Computed values

bare Ru(0001) versus amorphous HfO2 with 6.7 OH per nm², initial uptake of (cyclopentadienyl)tris(dimethylamido)hafnium after the inhibitor butanoic acid (100 Pa; a full layer wherever it stays), precursor at 10 Pa
functional: transition-state theory on optB88-vdW//r²SCAN+rVV10 (no better than guessing on published processes)
remark: r2SCAN+rVV10 missed its lab check on sticking probabilities; first steps on ideal surfaces, not a film's selectivity; one patch of a glass that a learned potential made; this approach missed its lab check on selectivity; uptake on HfO2 may be too low; uptake on Ru(0001) is rough
log10 of the uptake rate ratio of Ru(0001) to HfO₂ at 150 °C: -21.7